First-principles data

TiAs2O6Cl2 (P-3) by rVV10 -> shear modulus (VRH average) 14.22 GPa, E_VRH 32.29 GPa, C11 55.43 GPa, C12 -1.26 GPa, C13 5.69 GPa